Computed values

Within DFT (r2SCAN), Zn diffusion along the Σ11 (113)[1-10] symmetric tilt grain boundary in fcc Cu (remark: this method missed its lab check) is found to have a segregation energy relative to the most stable site in bulk Cu (negative = favourable) of -0.08 eV.